hybrid DFT (HSE06) gives CuGe in P6<sub>3</sub>/mmc, hexagonal a D(E) averaged from about 0.4 eV below to about 0.4 eV above E<sub>F</sub> of 0.274 states/eV per atom. optB88-vdW predicts that neutral antisite La on the Au sublattice (La<sub>Au</sub>) (next to 3 Au) in La<sub>2</sub>Au<sub>3</sub>Cu in Pmm2, orthorhombic (24-atom cell) has a D(E) averaged from about 0.4 eV below to about 0.4 eV above E<sub>F</sub> of 0.758 states/eV per atom. DFT (r2SCAN) predicts that LaAu<sub>9</sub>Zn<sub>3</sub> in P-1, triclinic has a D(E) averaged from about 0.4 eV below to about 0.4 eV above E<sub>F</sub> of 0.324 states/eV per atom. hybrid DFT (HSE06) predicts that a neutral Ta vacancy in TaWSi4 in C2/m (36-atom cell) has a D(E) averaged from about 0.4 eV below to about 0.4 eV above E<sub>F</sub> of 0.233 states/eV per atom.